## coloradoite (HgTe), (110) face, 6.9 Å film
DFT (r2SCAN) results
γ$_{surf}$: 0.17 J m⁻²

## (100)-oriented Al$_4$CuRh surface (I422), 6.0 Å film
DFT-PBEsol results
mean nearest-neighbour (NN) spacing: 2.462 angstrom
height difference between the highest and lowest nuclei in the film: 4.711 angstrom
minimum atomic pair distance r$_{min}$: 2.438 angstrom

## B20 RhSi
DFT-PBE results
unit cell dimension a: 4.718 angstrom
mass per unit volume: 8.287 g cm⁻³
mean nearest-neighbour (NN) spacing: 2.498 angstrom
minimum atomic pair distance r$_{min}$: 2.498 angstrom
expt.: a = 4.676 Å (FeSi type (B20)), density 8.51 g/cm³ (cubic)

## Al$_4$BaGe$_2$Si$_2$Zr (P2/m)
DFT-PBE results
formation energy from the elements: -0.20 eV atom⁻¹